Computed values

Cd2CuO8P2 in No. 2 was studied in r²SCAN, where its me* along a equals 15 m0.
BiGa2MgO6 in No. 15 was studied in r²SCAN, where its effective electron mass in the b direction equals 0.84 m0, its electron mass 15° off the [101] direction equals 1.4 m0 and its electron mass 17° off the [10−1] direction equals 2.1 m0.